Calculated properties

(100)-oriented Pd2UGe2 surface (space group I4/mmm), 6.1 Å film by LDA (remark: not the ground state) -> vacuum work function 4.37 eV
TiV$_2$C$_2$ (11$\bar{2}$0) surface (space group R$\bar{3}$m), 7.3 Å slab by r2SCAN -> vacuum work function 3.58 eV
Pd$_2$Te, film, in (001) orientation,, around 12 angstroms thick, outermost palladium swapped out for nickel by r2SCAN -> vacuum work function 4.39 eV
ScPdIn2 (space group C2/m), (110) surface, 6.7 Å film by r2SCAN -> vacuum work function 4.06 eV
Ta$_4$Mo, film, in (001) orientation,, ~8 Å slab cut parallel to the {100} planes of the cubic parent structure by r2SCAN -> vacuum work function 4.04 eV
IrIn2BiO8 (space group Cmmm), (010) surface, 10.4 Å film by optB88-vdW (remark: not the ground state) -> vacuum work function 6.33 eV
Ti$_3$Cu$_4$Ge$_2$ (10$\bar{1}$0) surface (space group P$\bar{6}$2m), 21.2 Å slab by HSE06 -> vacuum work function 3.62 eV
Sr$_2$Ca$_2$Bi$_2$S (100) surface (space group I4/mmm), 7.8 Å slab by HSE12 (remark: doubtful) -> vacuum work function 3.23 eV